{"compound": "lithium borocarbide", "space_group": "P4/mbm, #127", "method": "r²SCAN", "heat of formation [eV/atom]": -0.10}